According to LAK on r2SCAN geometries, an In atom (neighbours O at 2.05, 2.07, 2.11, 2.15 and 2.17 Å; nearest metal Zn at 3.05 Å; 3.72 Å from the defect) at interstitial H (charge 0; as H on metal; nearest metals Zn at 1.8 Å, In at 2.7 Å, In at 3.0 Å, Zn at 3.4 Å and Zn at 3.5 Å) in reduced-density amorphous InGaZnO4 (ρ = 5.24 g cm⁻³) (remark: a learned potential made the glass; the isotropic part lacks core polarization; this form is never the stable one in HSE06) has an isotropic ¹¹⁵In hyperfine coupling of -40.8 MHz, a principal ¹¹⁵In hyperfine value (smallest in size) of -40.1 MHz, a principal ¹¹⁵In hyperfine value (middle in size) of -40.6 MHz and a principal ¹¹⁵In hyperfine value (largest in size) of -41.8 MHz.